Calculated properties

one adsorbed Os atom at a B-type step (triangular, {111}-like step face) on Os(0001) by r2SCAN+rVV10 (remark: this method missed its lab check on barriers) => diffusion barrier for hops on the terrace above the step 0.789 eV, energy barrier for hops parallel to the step, at its lower edge 0.982 eV, Ea for step descent by hopping (initial state at the upper step edge) 0.544 eV, EES (hopping), descent saddle relative to terrace saddle -0.056 eV, push-out barrier for step descent, from the upper edge 0.815 eV, Ehrlich-Schwoebel (ES) barrier, exchange mechanism, as descent saddle minus terrace saddle 0.216 eV